First-principles data

Within r2SCAN, MgZnO₂ (Pmc21) with 6.25% of the Zn sites occupied by Hf (1.3×10²¹ cm⁻³) (ordered alloy, periodic array of neutral dopants, at the undoped r2SCAN lattice, no spin-orbit coupling) (remark: not checked against measurements) is found to have a theoretical mean energy of the impurity band in the gap (above the valence band edge) of 2.80 eV, a theoretical bottom of the impurity band in the gap (above the valence band edge) of 2.32 eV, a theoretical top of the impurity band in the gap (above the valence band edge) of 2.91 eV, a filling of the impurity band in the gap of 100 %, a share on Hf of the impurity band in the gap of 3 % and a share on Hf's neighbors of the impurity band in the gap of 2 %.